* InGaZnO₄ (amorphous, low density, 5.53 g/cm³), O atom (bonded to 2 In, 1 Ga and 1 Zn; 3.49 Å from the defect) at an O vacancy holding one H (charge +1; as H on metal; the missing O was bonded to 3 In and 1 Ga; nearest metals Ga at 1.9 Å, In at 2.2 Å, In at 2.4 Å, In at 2.6 Å and Zn at 3.3 Å): r2SCAN (remark: not checked against measurements; a learned potential made the glass; includes a lasting rearrangement of the glass; without the cell's charged background, about 0.2 eV higher per unit of positive charge; with the core hole its sign may differ) O 1s binding energy shift in the initial-state approximation, relative to the O mean in the pristine film 0.21 eV, initial-state O 1s core-level binding energy shift relative to the same atom in the defect-free structure -0.12 eV